Simulation summary

Within DFT (r2SCAN), Ti diffusion along the (11-21)[1-100] symmetric tilt grain boundary in hcp Ru (remark: this method missed its lab check) is found to have a migration barrier of the pair of substitutional Ti and a vacancy on Ru sites (along [1-100]) of 1.54 eV and a migration barrier of the pair of substitutional Ti and a vacancy on Ru sites (along [11-2-6]) of 1.56 eV.